At the PBE+D3(BJ) level, GeSb4SnTe8 (Cm) shows a formation enthalpy of -0.14 eV per atom.

At the GGA-PBEsol level, yttrium orthoscandate (R-3) shows a formation enthalpy of -3.63 eV per atom.